Simulation summary

1. MgAg<sub>9</sub>Al<sub>2</sub> (P4/mmm, #123): r2SCAN meta-GGA wavelength of the dip in R(λ) 440 nm, reflectance at the dip 53 %